Calculated properties

- PrBO3 in Pnma, B vacancy: r²SCAN with HSE06 band edges emission width at 300 K (electron capture at charge -2) 0.69 eV